Simulation summary

Calculations on W₃MoS₄O₄ (space group No. 6) (under uniaxial strain of -3% in the [100] direction) with r2SCAN+D3(BJ) yield a longest W–neighbour distance in the first coordination sphere of 2.066 angstrom and a mean lateral strain ε_lat of 0.808 %.
Calculations on W₅Ag (space group No. 65) with DFT-r2SCAN yield a longest W–neighbour distance in the first coordination sphere of 3.255 angstrom.
Calculations on W₂IrNi (space group No. 25) with DFT-r2SCAN yield a longest W–neighbour distance in the first coordination sphere of 2.814 angstrom.
Calculations on wolframite-type zinc tungstate (under uniaxial strain of -1.2% in the [001] direction) with DFT-r2SCAN yield a longest W–neighbour distance in the first coordination sphere of 2.144 angstrom and a mean lateral strain ε_lat of 0.444 %.
Calculations on B19 WIr with DFT-r2SCAN yield a longest W–neighbour distance in the first coordination sphere of 2.801 angstrom.
With DFT-r2SCAN, we obtain for γ-tungsten trioxide (under uniaxial strain of -3% in the [100] direction) a longest W–neighbour distance in the first coordination sphere of 2.204 angstrom and a mean lateral strain ε_lat of 0.951 %.
Calculations on ordered W₀.₅Mo₀.₅Se₂ (space group No. 8) (at 2 GPa) with HSE06+D3 yield a longest W–neighbour distance in the first coordination sphere of 2.506 angstrom and a volume change of -4.748 %.
With DFT-r2SCAN, we obtain for MnP-type WP (space group Pnma) a longest W–neighbour distance in the first coordination sphere of 2.555 angstrom.
With r2SCAN+rVV10, we obtain for WTiMo₂Te₈ (space group No. 25) (at 2 GPa) a longest W–neighbour distance in the first coordination sphere of 2.719 angstrom and a volume change of -4.973 %.
Calculations on NbW₂Mo₉ (space group No. 71) (+1.5% isotropic strain within the (010) plane) with DFT-r2SCAN yield a longest W–neighbour distance in the first coordination sphere of 2.781 angstrom and a relative change in the (010) interplanar spacing of -1.316 %.
Calculations on V4WRu (space group Cmmm) (-2% biaxial strain in the (001) plane) with DFT-r2SCAN yield a longest W–neighbour distance in the first coordination sphere of 2.621 angstrom and a relative change in the (001) interplanar spacing of 1.828 %.
Calculations on nickel tungstate (NiWO₄) (space group No. 13) (+3% isotropic strain within the (100) plane) with DFT-HSE06 (remark: not the ground state) yield a longest W–neighbour distance in the first coordination sphere of 2.139 angstrom and a relative change in the (100) interplanar spacing of -2.729 %.
Calculations on Ti₂WMoS₂Se₆ (space group No. 25) (+2% isotropic strain within the (010) plane) with r2SCAN+D3(BJ) yield a longest W–neighbour distance in the first coordination sphere of 2.546 angstrom and a relative change in the (010) interplanar spacing of -1.359 %.
With DFT-r2SCAN, we obtain for Ba₂WO₅ (space group No. 62) a longest W–neighbour distance in the first coordination sphere of 2.092 angstrom.
With DFT-r2SCAN, we obtain for beta-WB (space group Cmcm) (+0.5% uniaxial strain along [001]) a longest W–neighbour distance in the first coordination sphere of 2.482 angstrom and a mean lateral strain ε_lat of -0.140 %.
Calculations on tungsten diphosphide (WP₂) (space group No. 36) with DFT-r2SCAN yield a longest W–neighbour distance in the first coordination sphere of 2.507 angstrom.